Calculated properties

An In atom (neighbours O at 2.07, 2.19, 2.22, 2.27 and 2.35 Å; H at 1.83 Å; nearest metal In at 3.12 Å; 1.83 Å from the defect) at interstitial H (charge -1; as H on metal; nearest metals In at 1.8 Å, In at 2.1 Å, In at 2.4 Å, Zn at 3.0 Å and Zn at 3.1 Å) in a-In-Zn-O (cation ratio In:Zn = 2:1) was studied in r²SCAN (remark: such values missed their lab check, which had only other elements; a learned potential made the glass; usually not the lowest form at this charge), where its C_Q(¹¹⁵In) equals -294 MHz and its quadrupolar asymmetry parameter ηQ equals 0.26. MoO2Cl2 on Si-terminated Mo3Si(110) with 17.7 preadsorbed Si atoms per nm² (1.35 nm² cell) was studied in rev-vdW-DF2 (remark: this method missed its lab check on clean surfaces; the surface itself rearranges; the layer rearranges into a higher form than its reference, and a lower one may exist; an adsorbed state may be short-lived; the search may have missed a lower arrangement of the layer), where its ΔE_ads (negative for stable adsorption) equals -2.45 eV. Within r2SCAN+rVV10 with HSE06 band edges, an O interstitial (O_{i}) in Ge4SeS3 in P-1, No. 2 (an ordered alloy, with the pure elements as reservoirs) (remark: a lower state may be missing; not checked against measurements) is found to have a formation energy for EF in the middle of the band gap of -1.42 eV and a stable charge state q at midgap EF of 0.00 e. Within transition-state theory with Eckart tunneling on PBE0-D3(BJ)//ωB97X-D3(BJ), the gas-phase oxidative insertion of Cu(acac) into Si2H6 to give Cu(SiH3)2(acac) (acac: acetylacetonate) (remark: the same calculation in ωB97M-V missed its lab check on rates; in ωB97M-V at 300 °C it's limited by collisions, so only an upper bound; overstated, as the saddle lies below the reactants; may be far slower at low pressure) is found to have a log₁₀[k∞(100 °C)/(cm³ molec⁻¹ s⁻¹)] of -9.5, a log₁₀[k∞(200 °C)/(cm³ molec⁻¹ s⁻¹)] of -9.4, a log₁₀[k∞(300 °C)/(cm³ molec⁻¹ s⁻¹)] of -9.4 and a log₁₀[k∞(400 °C)/(cm³ molec⁻¹ s⁻¹)] of -9.4. Within RPBE on r2SCAN geometries, diffusion of interstitial Pt in HfB2 in P6/mmm, No. 191 (remark: not checked against measurements; may not be converged with the cell's size) is found to have a dissolution energy of Pt at the rate-limiting saddle point (reference: bulk platinum) of 12.32 eV. The reaction Si-Si + HBr → Si-Br + H-Si of one molecule with one Si-Si bond in hydrogenated amorphous silicon, with 10% H (modelled as H12Si108) (at one 2.35 Å bond picked as typical, with the attacked Si bonded to 4 Si, and the leaving Si to 4 Si at angles of 98°, 100° and 102° to the bond, in the product) was studied in r2SCAN+rVV10 (remark: a learned potential made the glass; the molecule splits at another bond first), where its q_Bader(attacked Si) equals 0.00 e, its leaving Si Bader charge equals 0.69 e, its QTAIM charge of the molecule's Br atom equals -0.69 e and its net Bader charge on the transferring H equals -0.63 e. the C54 TiSi2 (101) twin boundary with Co substituting for Si (1.24 solute atoms per nm², with a the shortest axis and c the longest) was studied in GGA-PBEsol (remark: not checked against measurements), where its E_seg at the most stable site vs. the same site type in bulk TiSi2 (negative if bound) equals -1.02 eV. A Ti-for-C substitution (TiC) in 4H-SiC (4H polytype, hexagonal (h) C site, charge +1, 1 unpaired electron, Ti relaxed off the site, like an interstitial beside a vacancy) was studied in GGA-PBEsol (remark: from a small supercell, whose images affect the defect strongly), where its Ti–C distance for the 2 nearest C atoms among the neighbors of Ti and of its initial site equals 2.18 Å, its Ti–C stretching force constant for the 2 nearest C atoms among the neighbors of Ti and of its initial site equals 7.2 eV/Å², its d(Ti–Si) for the nearest Si atom among the neighbours of Ti and of its original site equals 2.20 Å, its k_stretch(Ti–Si) for the Si closest to Ti among those adjacent to it or to its initial site equals 15.8 eV/Å², its Ti–Si distance for the 2nd to 3rd nearest Si atoms among the neighbors of Ti and of its initial site equals 2.30 Å and its k_stretch(Ti–Si) for the 2nd–3rd nearest Si neighbouring Ti or its starting site equals 11.9 eV/Å². Within BEEF-vdW on rev-vdW-DF2 geometries, an ordered monolayer of the carboxylic acid C12H24O2 (R-COOH → RCOO* + H*, R = undecyl, H* on a surface anion) on bare GaN(10-10) (2.43 molecules per nm², 2 per cell) (remark: this kind of calculation missed its lab check; such changes were mostly too negative) is found to have a work function change upon coating (vacuum level shift, no band bending) of -0.98 eV. P on Ga's site in luzonite Ga3AlAs4 in P-43m (an ordered alloy) was studied in HSE, where its emission linewidth at 300 K for electron capture by the +2 charge state equals 0.23 eV. Within ωB97X-D3(BJ), the gas-phase protolysis Ru(MeCp)2 + CH3OH → Ru(CH3O)(MeCp) + MeCpH (MeCpH: 1-methylcyclopentadiene) is found to have a d(Ru–O) of the new bond in the first product of 1.86 Å, a Mayer bond order between the newly bonded Ru and O atoms in the first product of 0.79, a partial atomic charge (Hirshfeld) on Ru in product 1 of 0.34 e, a H-C distance (new bond, second product) of 1.11 Å and a BO_Mayer(H–C) of the new bond in product 2 of 0.92. A N–C defect pair (NO–CO) in α-Al2O3 in R-3c, No. 167 (in its lowest form at each charge) was studied in HSE (remark: the spin is unsure; the supercell may bias an open shell's anisotropy; not checked against measurements), where its CTL (+1/0) referenced to the valence band edge, cell volume changed hydrostatically by -1.5% equals 3.503 eV, its CTL (+1/0) referenced to the valence band edge, cell volume changed hydrostatically by +1.5% equals 3.524 eV, its (+1/0) charge transition level above the VBM at -2% biaxial strain in the (001) plane equals 3.422 eV, its (+1/0) charge transition level above the VBM at +2% biaxial strain in the (001) plane equals 3.400 eV, its (+1/0) charge transition level above the VBM at -1% strain under uniaxial stress along [100], most favorable defect orientation equals 3.501 eV and its (+1/0) charge transition level above the VBM at +1% strain under uniaxial stress along [100], most favorable defect orientation equals 3.494 eV. The band of the antisymmetric C-H stretch of CH3 bonded to three Ru (2 modes per cell) at the reacting site after the step InMe3 → InMe2* + Me* on clean (0001) surface of ruthenium (1.0 nm² cell) was studied in r2SCAN+rVV10 (remark: such values missed their lab check in r2SCAN+rVV10; the product may have lower forms), where its harmonic freq. (intensity-weighted avg.) equals 2844 1/cm, its Morse-corrected vibrational frequency equals 2698 1/cm and its harmonic wavenumber with deuterium substituted for hydrogen equals 2098 1/cm. C on La's site in hexagonal La2O3 in P-3m1 (net spin 0 μB at charge -1 and 1 μB at charge -2, in a metastable form at charge -1) was studied in HISS (remark: it has rearranged away from the named sites; one charge is never the lowest (negative U); the same atoms are lower as another defect; such values missed their lab check), where its reorganisation energy λ for q = -1, starting at the q = -2 equilibrium geometry equals 1.50 eV, its Huang-Rhys parameter for charge state -1, from the relaxed geometry of charge state -2 equals 45, its effective vibrational quantum ħΩ at charge -1 along the generalized coordinate Q between charge states -1 and -2 equals 29 meV and its effective vibrational quantum ħΩ at charge -2 along the generalized coordinate Q between charge states -1 and -2 equals 32 meV. Within r2SCAN molecular dynamics, one impact of a neutral 50 eV Ar atom on bare W(110) (incident at 75° from the normal, on a line that passes 1.83 Å from W at the top and 1.43 Å from W at the top, slab at 0 K, depths below the host's highest atom, negative above it) (remark: one trajectory, not a mean) is found to have a potential energy gain after 153.4 fs of 0.44 eV and a potential energy gain after 199.2 fs of 0.30 eV. Within PBEsol (partly with r2SCAN force constants) + T-matrix and Boltzmann transport, Cr on Ga's site in alpha-Ga2O3 in R-3c (neutral, 3 unpaired electrons, 1e20 defects/cm³, averaged over directions) (remark: the same calculation in r2SCAN missed its lab check; leaves out scattering by the defect's spin or reorientation) is found to have a kL (T = 300 K, boundary scattering length 20 nm) of 5.60 W/m-K, a kL (T = 300 K, boundary scattering length 100 nm) of 8.63 W/m-K and a kL (T = 300 K, boundary scattering length 1000 nm) of 12.6 W/m-K.